amorphous InGaZnO4, In atom (bonded to 6 O at 2.10 to 2.38 Å), defect-free, quenched sample 3 / r²SCAN (remark: such values missed their lab check, which had only other elements; a learned potential made the glass) / quadrupole coupling C_Q of ¹¹⁵In: -109 MHz / field-gradient asymmetry η: 0.65